{"compound": "Cd3 Li2 P4 Sn1", "space_group": "I-42m, no. 121", "method": "r2SCAN+rVV10", "formation energy per atom [eV/atom]": -0.34}